{"compound": "(110)-oriented silicon with hydrogen surface termination outside the reaction site", "system": "band of the symmetric Si-H stretch of SiH3 bonded to Ge (one mode per cell) at the reacting site after the step Si2H6(g) → SiH3* + SiH3* (at two bonded surface atoms (bare Si and bare Ge)), A_cell = 1.3 nm²", "method": "r2SCAN+rVV10", "remark": "the product may have lower forms", "mean bond length ⟨r⟩ of the stretching bonds [angstrom]": 1.486, "bond-parallel Cartesian force constant k∥ between the two bonded atoms [eV/Å²]": 16.6}
{"compound": "α-cristobalite SiO2(101) with 4.9 single silanols per nm²", "system": "band of the symmetric Si-C stretch of CH3 bonded to Si (mixed with the symmetric Si-O stretch of O bonded to two Si; one mode per cell) at the reacting site before the step O-SiMe3* + InMe3 → O-InMe2* + SiMe4 (earlier: SiMe3(NMe2) binds at O-H and loses NMe2 as HNMe2), 1.6 nm² cell", "method": "PBEsol", "mean bond length ⟨r⟩ of the stretching bonds [angstrom]": 1.864}
{"compound": "β-Si3N4(0001) with surface densities of 6.0 nm⁻² for OH and 6.0 nm⁻² for NH", "system": "band of the O-H stretch of hydrogen-bonded OH bonded to Si (2 modes per cell) at the reacting site before the step O-H* + SiMe3(NMe2) → O-SiMe3* + HNMe2, A_cell = 1.5 nm²", "method": "PBEsol", "mean bond length ⟨r⟩ of the stretching bonds [angstrom]": 0.995}
{"compound": "hydroxylated α-Al2O3(0001) with a bridging OH density of 15.3 nm⁻²", "system": "band of the O-H stretch of hydrogen-bonded OH bonded to two Al (2 modes per cell) at the reacting site before the step O-H* + Ru(EtCp)2 → O-Ru(EtCp)* + EtCpH, A_cell = 1.4 nm²", "method": "rev-vdW-DF2", "mean bond length ⟨r⟩ of the stretching bonds [angstrom]": 0.986}
{"compound": "clean (110) facet of rutile SnO2", "system": "band of the symmetric Mo-O stretch of O bonded to Mo and two Sn (one mode per cell) at the reacting site after the step MoO2Cl2 → MoO2Cl* + Cl*, A_cell = 1.3 nm²", "method": "rev-vdW-DF2", "remark": "the product may have lower forms", "mean bond length ⟨r⟩ of the stretching bonds [angstrom]": 1.950}
{"compound": "amorphous InGaZnO4 with 6.9 OH per nm²", "system": "band of the O-H stretch of hydrogen-bonded OH bonded to Ga and In (the lower in wavenumber of 2 such; one mode per cell) at the reacting site before the step O-H* + O-WF5* → (O)2WF4* + HF (earlier: WF6 binds at O-H and loses F as HF), 1.2 nm² cell", "method": "PBEsol", "remark": "one small patch, and a learned potential made the glass", "mean bond length ⟨r⟩ of the stretching bonds [angstrom]": 1.009}
{"compound": "bare monoclinic ZrO2(-111)", "system": "band of the Zr-O stretch of O bonded to Mo and Zr (mixed with the Mo-O stretch of O bonded to Mo and three Zr; Mo-Cl stretch of Cl bonded to Mo; one mode per cell) at the reacting site after the step MoO2Cl2 → MoO2Cl* + Cl*, 1.3 nm² cell", "method": "PBEsol", "remark": "the product may have lower forms", "mean bond length ⟨r⟩ of the stretching bonds [angstrom]": 2.295}
{"compound": "hydroxylated (-111) surface of monoclinic HfO2 with 2.3 terminal OH/nm² and 2.3 bridging OH/nm²", "system": "band of the symmetric Hf-O stretch of OH bonded to two Hf (mixed with the symmetric Hf-O stretch of O bonded to two Hf; 3 modes per cell) at the reacting site before the step (O)2HfCl2* + H2O → (O)2HfCl(OH)* + HCl (earlier: HfCl4 binds at O-H and loses Cl as HCl, then the grafted group loses Cl as HCl to another O-H), A_cell = 1.3 nm²", "method": "r2SCAN+rVV10", "mean bond length ⟨r⟩ of the stretching bonds [angstrom]": 2.128, "bond-parallel Cartesian force constant k∥ between the two bonded atoms [eV/Å²]": 5.9}
{"compound": "adsorbate-free Ir(111)", "system": "band of the Al-Cl stretch of Cl bonded to Al (one mode per cell) at the reacting site after the step AlCl3 → AlCl2* + Cl*, A_cell = 1.0 nm²", "method": "r2SCAN+rVV10", "remark": "the product may have lower forms", "mean bond length ⟨r⟩ of the stretching bonds [angstrom]": 2.091, "bond-parallel Cartesian force constant k∥ between the two bonded atoms [eV/Å²]": 14.7}
{"compound": "adsorbate-free Rh(111)", "system": "band of the C-C stretch of CH bonded to two C and Ru (the lower in wavenumber of 2 such; one mode per cell) at the reacting site after the step RuCp2 → Ru(C5H5)* + C5H5*, A_cell = 1.0 nm²", "method": "r2SCAN+rVV10", "remark": "the product may have lower forms", "mean bond length ⟨r⟩ of the stretching bonds [angstrom]": 1.426, "bond-parallel Cartesian force constant k∥ between the two bonded atoms [eV/Å²]": 28.0}
{"compound": "bare GaN(10-10)", "system": "band of the antisymmetric C-H stretch of CH3 bonded to Si (the highest in wavenumber of 3 such; 2 modes per cell) at the reacting site after the step SiMe3(NMe2) → SiMe3* + NMe2*, 1.0 nm² cell", "method": "r2SCAN+rVV10", "remark": "the product may have lower forms", "mean bond length ⟨r⟩ of the stretching bonds [angstrom]": 1.089, "bond-parallel Cartesian force constant k∥ between the two bonded atoms [eV/Å²]": 31.2}
{"compound": "bare anatase-TiO2(101)", "system": "band of the Mo-O stretch of O bonded to Mo and two Ti (one mode per cell) at the reacting site after the step MoO2Cl2 → MoO2Cl* + Cl*, A_cell = 1.2 nm²", "method": "PBEsol", "remark": "the product may have lower forms", "mean bond length ⟨r⟩ of the stretching bonds [angstrom]": 1.816}
{"compound": "adsorbate-free W(110)", "system": "band of the antisymmetric W-O stretch of O bonded to Mo and two W (one mode per cell) at the reacting site before the step MoO2Cl* → MoO2* + Cl* (earlier: MoO2Cl2 dissociates at its bond to Cl), A_cell = 1.1 nm²", "method": "r2SCAN+rVV10", "remark": "other bonds also changed, which the equation doesn't show", "mean bond length ⟨r⟩ of the stretching bonds [angstrom]": 2.160, "bond-parallel Cartesian force constant k∥ between the two bonded atoms [eV/Å²]": 5.9}
{"compound": "bare Ru(0001)", "system": "band of the C-C stretch of CH bonded to two C and Ru (the 3rd highest in wavenumber of 5 such; one mode per cell) at the reacting site after the step RuCp2 → Ru(C5H5)* + C5H5*, 1.0 nm² cell", "method": "rev-vdW-DF2", "remark": "the product may have lower forms", "mean bond length ⟨r⟩ of the stretching bonds [angstrom]": 1.431}
{"compound": "AlN(10-10) passivated with one NH2 group on every outermost Al and one H atom on every outermost N", "system": "band of the symmetric Hf-N stretch of NH2 bonded to Hf (one mode per cell) at the reacting site after the step N-H* + N-Hf(NH2)3* → (N)2Hf(NH2)2* + NH3 (earlier: HfCl4 binds at N-H and loses Cl as HCl, then NH3 replaces the grafted group's Cl with NH2, releasing HCl (three times)), A_cell = 0.9 nm²", "method": "PBEsol", "remark": "the product may have lower forms", "mean bond length ⟨r⟩ of the stretching bonds [angstrom]": 2.068}
{"compound": "4H-SiC(0001), with one OH on each top Si atom", "system": "band of the O-H stretch of hydrogen-bonded OH bonded to Si (the 3rd highest in wavenumber of 3 such; one mode per cell) at the reacting site after the step O-H* + Hf(NMe2)4 → O-Hf(NMe2)3* + HNMe2, 1.0 nm² cell", "method": "rev-vdW-DF2", "remark": "an idealized termination; the product may have lower forms", "mean bond length ⟨r⟩ of the stretching bonds [angstrom]": 1.058}
{"compound": "bare Al(111)", "system": "band of the symmetric Al-Mo stretch of Mo bonded to four Al and four Cl (mixed with the motion of the slab's own bonds; Al-Cl stretch of Cl bonded to Al and Mo; one mode per cell) at the reacting site before the step MoCl4* → MoCl3* + Cl* (earlier: MoCl5 dissociates at its bond to Cl), 1.1 nm² cell", "method": "r2SCAN+rVV10", "mean bond length ⟨r⟩ of the stretching bonds [angstrom]": 2.582, "bond-parallel Cartesian force constant k∥ between the two bonded atoms [eV/Å²]": 5.1, "weight of the assigned motion in the band [%]": 43}
{"compound": "hydroxylated wurtzite ZnO(0001), with 5.6 bridging OH per nm²", "system": "band of the O-H stretch of hydrogen-bonded OH bonded to Hf and Zn (one mode per cell) at the reacting site after the step O-H* + HfCl4 → O-HfCl3* + HCl, 1.1 nm² cell", "method": "rev-vdW-DF2", "remark": "the slab has an unscreened polarization field; the product may have lower forms", "mean bond length ⟨r⟩ of the stretching bonds [angstrom]": 1.081}
{"compound": "adsorbate-free Mo(110)", "system": "band of the C-H stretch of CH3 bonded to Al and Mo (the lower in wavenumber of 2 such; one mode per cell) at the reacting site after the step AlHMe2 → AlMe2* + H*, A_cell = 1.1 nm²", "method": "r2SCAN+rVV10", "remark": "the product may have lower forms", "mean bond length ⟨r⟩ of the stretching bonds [angstrom]": 1.120, "bond-parallel Cartesian force constant k∥ between the two bonded atoms [eV/Å²]": 23.4}
{"compound": "Ge(100)-(2×1), with one SH and one H on each dimer, and every SH on the same side of the row", "system": "band of the antisymmetric C-H stretch of CH3 bonded to Si (6 modes per cell) at the reacting site after the step S-H* + SiMe3(NMe2) → S-SiMe3* + HNMe2, 1.3 nm² cell", "method": "r2SCAN+rVV10", "remark": "the product may have lower forms", "mean bond length ⟨r⟩ of the stretching bonds [angstrom]": 1.093, "bond-parallel Cartesian force constant k∥ between the two bonded atoms [eV/Å²]": 30.2}
{"compound": "clean Si0.25Ge0.75(001)-2×1", "system": "band of the Si-P stretch of PH2 bonded to Si (mixed with the motion of the slab's own bonds; one mode per cell) at the reacting site after the step PH3(g) → PH2* + H* (at the two atoms of one dimer (bare Si and bare Si)), 2.5 nm² cell", "method": "PBEsol", "remark": "the product may have lower forms", "mean bond length ⟨r⟩ of the stretching bonds [angstrom]": 2.272}